Task: estimate the r²SCAN+rVV10 result for the (110) surface of K2AuP [Cmcm].
Answer: surface energy 0.46 J/m2

Task: estimate the r²SCAN+U result for MnPdO4 [Cmmm].
Answer: formation energy -1.16 eV/atom